First-principles data

monoclinic HfO2 in P21/c, Al on Hf's site next to a vacancy of O, charge +2, spin 1/2, on the O site with 3 Hf at a mean 2.08 Å, about C1 symmetry, nucleus: Hf with 6 O at 2.02 to 2.18 Å, 2.13 Å from the atom with the most spin
functional: PBEsol on HSE06 geometries
remark: the isotropic part lacks core polarization
Hf-177 isotropic HFCC: -18.4 MHz
axial hyperfine constant b of hafnium-177 with A∥ = a + 2b: -0.55 MHz